DFT results

Compound	Case	Method	Remark	Thermodynamic threshold energy at 0 K [eV]
gas-phase dissociative electron attachment e⁻ + Ti(OtBu) → Ti + OtBu⁻	-	B2GP-PLYP-D3(BJ)//ωB97X-D3(BJ)	not checked against measurements; a ground state's spin is unsure; spin-contaminated	2.15
gas-phase dissociative electron attachment e⁻ + nacnac → CH3NC(CH3)CHCCH3⁻ + NMe	parent molecule: the neutral radical of the N,N'-dimethyl-2,4-pentanediiminato ligand	B2GP-PLYP-D3(BJ)//ωB97X-D3(BJ)	not checked against measurements; spin-contaminated	2.78
the gas-phase dissociative ionization e⁻ + SnHF2 → SnHF + F⁺ + 2 e⁻	-	B2GP-PLYP-D3(BJ)//ωB97X-D3(BJ)	not checked against measurements	20.80
gas-phase dissociative ionization e⁻ + Ta(NtBu)(NH2)2 → Ta(NH2)2 + NtBu⁺ (rearranged) + 2 e⁻	-	B2GP-PLYP-D3(BJ)//ωB97X-D3(BJ)	not checked against measurements	12.27